At the r2SCAN+rVV10 level, a (0 0 1)-oriented surface of I-copper tungsten sulfide (2 S termination above Cu2W) shows a cleavage energy of 20.8 meV/Å^2 and an isotropic surface stress f (tensile positive) of 0.1 N/m.
At the r2SCAN+rVV10 level, the (010) surface of AuTaTe5 (space group Cmcm) (ending in Te over 4 Te) shows a cleavage energy of 20.4 meV/Å^2 and an isotropic surface stress f (tensile positive) of 0.0 N/m.
According to r2SCAN+rVV10, a (0001)-oriented surface of Ni2SbTe2 (space group P63/mmc) (Te termination above Ni) has a cleavage energy of 31.1 meV/Å^2 and an isotropic surface stress f (tensile positive) of 0.8 N/m.
According to r2SCAN+rVV10, a (0 0 1)-oriented surface of GeVTe3 (space group P-1) (3 Te termination above Ge) has a cleavage energy of 20.9 meV/Å^2 and an isotropic surface stress f (tensile positive) of 0.3 N/m.